ferroelectric orthorhombic hafnium(IV) oxide, nitrogen–nitrogen complex (N_O–N_O), charge +1, spin 1/2, on the O site with 3 Hf at a mean 2.10 Å and the O site with 3 Hf at a mean 2.10 Å, about C1 symmetry, nucleus: Hf with 6 O at 2.10 to 2.31 Å and 1 N at 2.17 Å, 3.04 Å from the atom with the most spin by PBEsol on HSE06 geometries (remark: the electron may be partly the host's own) -> N↑ − N↓ in the atom's Voronoi cell 0.037 electrons